Q: What does WC give for MnCoS (F-43m, no. 216)?
A: The calculated band gap is 0.00 eV.

Task: estimate the PBE result for ordered SrHf0.5Zr0.5O3 (P2_1/c, no. 14).
Answer: calculated band gap 3.84 eV

Task: estimate the PBE result for CoNi3Si8 (P4/mmm, no. 123).
Answer: calculated band gap 0.00 eV

Q: What does HSE06@PBE give for Ba2CdAs2 (Cmc21)?
A: The calculated band gap is 1.04 eV.

Q: What does AM05 give for ScInO2Se (P2/m) (at 10 GPa)?
A: The calculated band gap is 0.00 eV.

Q: What does HSE06 give for AuGaSSe (P-6m2, no. 187) (using the InGaSSe cell parameters)?
A: The calculated band gap is 0.00 eV.

Q: What does PBE+D3(BJ) give for Ag6GaSb (Pmm2, no. 25)?
A: The calculated band gap is 0.00 eV.

Task: estimate the HSE06 result for ordered CdS0.25Se0.5Te0.25 (P3m1, no. 156) (-2% (0001) biaxial strain).
Answer: calculated band gap 0.51 eV

Task: estimate the LDA result for ScYSi2O7 (C2, no. 5).
Answer: calculated band gap 4.65 eV

Q: What does PBEsol give for Al2NP (R3m, no. 160) (-1.5% (0001) biaxial strain)?
A: The calculated band gap is 0.00 eV.

Task: estimate the HSE06 result for WS3 (Pm-3m, no. 221) (+4.5% (001) biaxial strain).
Answer: calculated band gap 0.00 eV

Q: What does PBEsol give for ZrSiC2 (P63mc)?
A: The calculated band gap is 0.80 eV.

Task: estimate the r2SCAN result for ordered Ba0.5Sr0.5ZrO3 (Pmm2, no. 25).
Answer: calculated band gap 3.83 eV

Q: What does GLLB-SC give for Ag3LiZn2S4 (Imm2, no. 44) (under an applied pressure of 5 GPa)?
A: The calculated band gap is 0.89 eV.

Q: What does WC give for In8N7As (Fmm2, no. 42)?
A: The calculated band gap is 0.00 eV.

Q: What does vdW-DF give for YSc2InN4 (I-4m2, no. 119) (+1.2% (110) biaxial strain)?
A: The calculated band gap is 0.81 eV.